With r²SCAN+rVV10, we obtain for Mg3Zn12GeF32 [Cmmm] a calculated electronic band gap of 3.36 eV.
With DFT-PBEsol, we obtain for HfTl [Cmcm] a calculated electronic band gap of 0.00 eV.
With hybrid DFT (HSE06), we obtain for Ca2AuBi [P21/m] a calculated electronic band gap of 0.76 eV.
Calculations on Al2TeO6 [P42/mnm] with DD-RSH-CAM with spin-orbit coupling yield a calculated electronic band gap of 6.06 eV.
Calculations on W17FeSi36 [P4/mmm] with hybrid DFT (HSE06) yield a calculated electronic band gap of 0.00 eV.
Calculations on NaBC [P63/mmc] with hybrid DFT (HSE06) yield a calculated electronic band gap of 1.82 eV.
With G0W0 with spin-orbit coupling, we obtain for ZnInGaON2 [Cc] a calculated electronic band gap of 2.03 eV.
Calculations on Mo5O12 [R-3c] with r²SCAN+U yield a calculated electronic band gap of 2.37 eV.